Computed values

DFT-PBEsol predicts that ordered Sc0.75Al0.25N (space group R-3m) has a ρ of 4.317 g/cc, an average nearest-neighbour interatomic distance of 2.176 angstrom, a cell length a of 3.100 angstrom, a unit cell dimension c of 30.21 angstrom and an avg. NN distance at the Al site (6 neighbors) of 2.113 angstrom.

DFT-PBEsol predicts that LaYAl2O6 (space group I-42m) has a directionally averaged hole effective mass (harmonic mean) of 1.074 mₑ.

DFT-PBEsol gives FeB-type ThSi a Debye temperature from elastic constants of 248.7 K.

WC gives TaNbV2O10 (space group Pm) ((100) plane strained biaxially by +1%, remaining dimensions unchanged) an effective mass of electrons of 1.19 mₑ.

DFT-PBE predicts that Hf4Zr2NbN7 (space group C2/m) ([001] axis strained by +3%, remaining dimensions unchanged) has an average nearest-neighbour interatomic distance of 2.250 angstrom, a shortest Zr–neighbor distance in the first coordination shell of 2.278 angstrom and a distance from zirconium to the furthest atom in its first coordination sphere of 2.387 angstrom.

HSE06@PBE predicts that a 2D slab of SnSe2 (uniaxial ΔL/L_0 = -1.2% along the in-plane direction orthogonal to a shortest lattice vector) has an IP of 6.45 eV.

BLYP gives HfNb2CN2 (space group P3m1) a calculated bandgap of 0.00 eV.

DFT (r2SCAN) predicts that MgZrO3 (space group Cm) ((001) plane strained biaxially by -3.6%, remaining dimensions unchanged) has a directionally averaged hole effective mass (harmonic mean) of 1.580 mₑ, an elastic strain energy of 39.99 meV per atom and a mean in-plane stress σ_∥ (positive = tensile) of -15.05 GPa.

GFN1-xTB (tight binding) predicts that Pt7Au (space group Fm-3m) has a C11 of 187.2 GPa, a C12 of 190.4 GPa and a C44 of -16.98 GPa.

rigid-ion Morse (force field) predicts that ordered Sn0.25Si0.75O2 (space group C2/m) (P = 9 GPa) has a volume per atom of 8.9 Å³ per atom.

optB88-vdW predicts that Hf2SSeTe2 (space group P3m1) (ordered, space group P3m1, 20% unlike pairs) has an electronic DOS in a window of about ±0.4 eV centered on the Fermi energy of 0.205 states/eV per atom.

SevenNet-l3i5 (machine-learned potential) predicts that LaCo2B2 (space group I4/mmm) has a volume per atom of 13.3 Å³ per atom.